Q: What does DFT (r2SCAN) give for a (011)-oriented surface of orthorhombic RuNiNd (space group Imma)?
A: The adsorption energy of whole H2S in r2SCAN is -1.20 eV.

Q: What does DFT (r2SCAN) give for a (111)-oriented surface of cubic AuPd6Fe (space group Fm-3m)?
A: The adsorption energy of whole H2S in r2SCAN is -0.78 eV.

Q: What does DFT (r2SCAN) give for a (112)-oriented surface of tetragonal Ga7PdLa2 (space group P4mm)?
A: The adsorption energy of whole H2S in r2SCAN is -0.63 eV.

Task: estimate the DFT (r2SCAN) result for a (001)-oriented surface of tetragonal ZnBe2Pt3 (space group P4/mmm).
Answer: adsorption energy of whole H2S in r2SCAN -0.40 eV